Calculated properties

formula, symmetry, case, theory, result
monoclinic GeBiSbTe4, #3, "neutral antimony-on-germanium antisite (6-fold site), 28-atom supercell", DFT-r2SCAN, average outward movement of the atoms coordinating the defect site 0.044 Å; largest host-atom relaxation distance 0.211 Å
hexagonal Mg2Cu3P, #194, -, DFT-PBEsol, DOS within ~0.4 eV of EF 0.221 states/eV per atom; Hill shear modulus 56.90 GPa; VRH Young's modulus 145.0 GPa; stiffness matrix element C11 181.1 GPa; stiffness matrix element C12 77.22 GPa; stiffness matrix element C13 57.50 GPa